First-principles data

[PBEsol on HSE06 geometries] diamond-cubic Ge (space group Fd-3m), Co on Ge's site, at the measured lattice, charge 0, spin 1/2, about C3v symmetry, nucleus: Ge with 1 Co at 2.38 Å and 3 Ge at 2.44 to 2.47 Å, 2.38 Å from the atom with the most spin, mean of 3 alike (remark: another electronic state than HSE06's; may be spin-contaminated; the isotropic part lacks core polarization): isotropic ⁷³Ge hyperfine constant = 0.35 MHz, anisotropic ⁷³Ge hyperfine coupling constant b (A∥ = a + 2b) = 0.98 MHz
[HSE] α-quartz germanium dioxide, Hf–vacancy complex (Hf_Ge–V_O), charge +1, spin 1/2, about C1 symmetry, nucleus: Ge with 4 O at 1.73 to 1.75 Å, 3.19 Å from the atom with the most spin (remark: this charge is never the stable one; the isotropic part lacks core polarization): isotropic ⁷³Ge hyperfine constant = -24.4 MHz, anisotropic ⁷³Ge hyperfine coupling constant b (A∥ = a + 2b) = -1.14 MHz